At the HSE06-D3//r²SCAN+rVV10 level, SiH2 on hydroxylated monoclinic ZrO2(-111) with 4.5 bridging OH per nm² (molecular adsorbate, areal density 0.75 nm⁻²) (remark: not checked against measurements; a bond of the surface opens) shows an E_slab+ads − E_slab − E_ads,free of -2.89 eV.
At the PBEsol on rescaled r²SCAN geometries level, interstitial P in Rh (Fm-3m) (under 1 bar of P2, if no compound forms) (remark: not checked against measurements) shows a base-10 logarithm of the solid solubility of phosphorus at 100 °C in atoms per matrix atom of -3.7, a base-10 logarithm of the solid solubility of phosphorus at 400 °C in atoms per matrix atom of -4.3 and a base-10 logarithm of the solid solubility of phosphorus at 800 °C in atoms per matrix atom of -4.6.
At the DFT (PBEsol) level, PbCa (P4/mmm, #123) (r2SCAN lattice parameters and atomic positions) (remark: the lattice has imaginary phonons at 295 K in one or more functionals) shows a specific Sharvin conductance, (001) plane of 0.234 ×10¹⁵ S/m², a specific Sharvin conductance, (100) plane of 0.550 ×10¹⁵ S/m², a specific Sharvin conductance, (110) plane of 0.641 ×10¹⁵ S/m², a specific Sharvin conductance, (101) plane of 0.490 ×10¹⁵ S/m² and a specific Sharvin conductance, (111) plane of 0.597 ×10¹⁵ S/m².
According to HISS, a near-interfacial Si DB (back bonds to 2 O and 1 Si) in the SiO2/Si0.75Ge0.25(110) structure with Si0.75Ge0.25 constrained in-plane to the Si lattice (1.4 Å into the amorphous SiO2 from interface 1, total charge +1, reaction: Si-H + H in a bond of the channel → bare Si + H2) (remark: one path at one site in one model; the same calculation in HSE06 missed its lab check) has a relative IS energy (reference: neutral dangling bond alone + H2 gas + hole at E_v of Si0.75Ge0.25) of -0.82 eV, a ΔE of the transition state vs. lone neutral DB, free H2 and one hole at E_VBM(Si0.75Ge0.25) of 0.79 eV and a final-state energy relative to the isolated neutral dangling bond, gas-phase H2 and a hole at the Si0.75Ge0.25 VBM of -0.56 eV.
At the r2SCAN meta-GGA level, H_i in a-Ga-Zn-O (Ga:Zn = 1:1) (charge +1, hydroxyl O bonded to Zn at 2.04, 2.08 and 2.15 Å, next O at 2.01 Å from H) (remark: a learned potential made the glass; this method's wavenumbers just missed their lab check) shows an ω(O-H), harmonic stretch of 3437 1/cm, an oxygen–hydrogen bond length of 0.983 angstrom and a net Bader charge of H of 0.61 e.
According to transition-state theory on PBE0-D3(BJ), the gas-phase reaction Rh(iPr-amd)(chd) + NH3 → Rh(NH2)(chd) + HiPr-amd (chd: 1,3-cyclohexadiene, iPr-amd: N,N'-diisopropylacetamidinato) (remark: not checked against measurements; the saddle lies below the separated products; the barrier from the reactants' complex may be much higher) has a log10 of the reaction frequency per molecule (s⁻¹) in 100 Pa of co-reactant at 200 °C of -2.4, a log10 of the reaction frequency per molecule (s⁻¹) in 100 Pa of co-reactant at 300 °C of -0.3 and a log10 of the reaction frequency per molecule (s⁻¹) in 100 Pa of co-reactant at 400 °C of 1.1.
According to transition-state theory on HSE06-D3(BJ)//r²SCAN+rVV10, bis(ethylcyclopentadienyl)ruthenium adsorbed on a full inhibitor layer of butyl(dimethylamino)dimethylsilane (bound by SiMe2(nBu)(NMe2) + H* → SiC6H15* + C2H7N; 2.1 per nm²) on a-SiO2 with an OH site density of 4.1 sites/nm² (10 Pa gas pressure, 1.45 nm² cell) (remark: not checked against measurements; one patch of a glass that a learned potential made; the slab has a lower form; with estimated vibrations) has a log₁₀ of the equilibrium fractional surface coverage of the undissociated molecule at 250 °C, reactions excluded of -7.7.
According to LAK + Landauer transport, the Σ11 (113) symmetric tilt grain boundary about the [1-10] axis in fluorite CoSi2, with Zn substituting for Co (solute coverage 2.13 atoms/nm²) (remark: the same calculation in r2SCAN missed its lab check on pure metals' clean boundaries; may not be converged) has an excess specific resistance relative to the clean boundary of 0.64 fΩ m², a resistance–area product (RA) of 2.70 fΩ m², an average reflection probability R of 68.3 % and a Landauer conductance per unit area of 0.2529 ×10¹⁵ S/m².